Calculated properties

[HSE06+SOC] ZnSe0.6875Te0.3125/In0.625Ga0.375P on In0.625Ga0.375P(110): VBM of ZnSe0.6875Te0.3125 relative to In0.625Ga0.375P = 0.0289 eV, calculated bandgap of ZnSe0.6875Te0.3125 = 1.88 eV, calculated bandgap of In0.625Ga0.375P = 1.72 eV
[r2SCAN+rVV10 with HSE06 band edges] HfS2 (0001) [P-3m1]/KBr (100) [Fm-3m] heterointerface: VBM of HfS2 relative to KBr = -0.291 eV, CBM of HfS2 relative to KBr = -3.96 eV
[DFT (r2SCAN)] Hf2ZrC3 in P-3m1: calculated electronic band gap = 0.00 eV
[r2SCAN+rVV10] Zn2AsI in I-42d: G-modulus = 19 GPa, Young's modulus of elasticity = 50 GPa
[r2SCAN+rVV10 with HSE06 band edges] CuAl2 (211) [I4/mcm] contact on LaP (100) [Fm-3m] (remark: this method failed a lab check: a barrier's change between two metals on one substrate): electron Schottky barrier = -0.371 eV, hole Schottky barrier = 0.446 eV
[r2SCAN+rVV10] Nb (100) [Im-3m] on InGaN2 (010) [Pmc21] [wurtzite (10-10)]: shortest interfacial contact distance = 2.10 Å, interface dipole potential = -0.940 eV
[an optimally tuned hybrid (PBE-based)] orthorhombic perovskite lanthanum scandate: short-range HFX fraction αSR (tuned) = 24.4 %, Wannier spread Ω of the orbital used for tuning = 1.44 Å²
[r2SCAN+rVV10 with HSE06 band edges] CaMgC2O6 (10-14) [R-3]/InSb (111)A [F-43m] heterointerface: VBM of CaMgC2O6 relative to InSb = -4.18 eV, CBM of CaMgC2O6 relative to InSb = 2.93 eV
[r2SCAN+rVV10] Pd (111)/ML MoS2 junction: Wad (unrelaxed) = 1.39 J m⁻², interlayer spacing at the contact = 2.26 Å, work function Φ of the contact = 5.33 eV, VL shift on addition of the two-dimensional layer = -0.227 eV
[HSE06+SOC] GaAs/AlAs heterojunction, coherently strained to (001)-oriented GaP0.75Sb0.25: CBM of AlAs relative to GaAs = -0.0542 eV, VBM of GaAs relative to AlAs = 0.598 eV, calculated bandgap of GaAs = 1.36 eV, calculated bandgap of AlAs = 1.90 eV; vs experimental value: the interface of GaAs with AlAs: conduction band offset = 0.29 eV (AlAs's edge is the higher, 300 K), valence band offset = 0.5 eV (GaAs's edge is the higher)
[DFT (r2SCAN)] Pa3Al in I4/mmm: bulk modulus = 99 GPa
[r2SCAN+rVV10] P4/nmm BiOBr(001) on I-4 Cu2ZnSnS4(100): ideal work of separation (W_sep) = 0.201 J m⁻²
[r2SCAN+rVV10 with HSE06 band edges] MgO (100) [Fm-3m]/Ca3SnO (100) [Pm-3m] heterointerface: VBM of MgO relative to Ca3SnO = -5.08 eV, CBM of MgO relative to Ca3SnO = 1.37 eV
[HSE06+SOC] GaAs0.5625Sb0.4375/In0.125Al0.875As on GaAs0.5625Sb0.4375(110): CBM of In0.125Al0.875As relative to GaAs0.5625Sb0.4375 = 0.332 eV, VBM of GaAs0.5625Sb0.4375 relative to In0.125Al0.875As = 0.779 eV, calculated bandgap of GaAs0.5625Sb0.4375 = 0.747 eV, calculated bandgap of In0.125Al0.875As = 1.86 eV
[r2SCAN+rVV10] orthorhombic dimolybdenum carbide: formation enthalpy = -0.15 eV/atom; vs experimental value: formation enthalpy = -52.3 kJ/mol (orthorhombic, 298 K)
[r2SCAN+rVV10] Ag (111) coating on MgWO4 (010): metal–substrate distance = 2.60 Å
[DFT (r2SCAN)] CaLa2Bi2 in Pnma: first-step mass gain due to Al uptake = 2.2 %
[r2SCAN+rVV10] P63/mmc NbSe2(0001) on P21/c Bi2O3(010) (remark: this method failed a lab check: work of separation): ideal work of separation (W_sep) = 0.300 J m⁻²
[r2SCAN+rVV10 with HSE06 band edges] BeO (10-10) [P63mc]/YAlO3 (110) [Pnma] heterointerface: VBM of BeO relative to YAlO3 = 0.771 eV, CBM of BeO relative to YAlO3 = 3.01 eV
[DFT (r2SCAN)] GdCuAs2(112) surface in P4/nmm: γ_surf = 0.98 J m⁻²
[r2SCAN+rVV10] Fm-3m ErAs(100) on P63/mmc InGaO3(0001), fit 2: shortest interfacial contact distance = 2.19 Å, interface dipole potential = -2.40 eV
[r2SCAN+rVV10] bilayer with MoTe2 on top of WSSe: areal binding energy = 17.4 meV/Å^2, d_int = 3.74 Å, interface dipole energy = 0.0158 eV
[r2SCAN with HSE06 band edges] Zr3Mo/SiO2 interface (remark: a learned potential made the glass; doubtful): hole Schottky barrier = 5.50 eV
[r2SCAN+rVV10 with HSE06 band edges] P4/nmm LaSF(101) on P4mm BaTiO3(100), fit 2: VBM of LaSF relative to BaTiO3 = 0.916 eV, CBM of LaSF relative to BaTiO3 = -0.0155 eV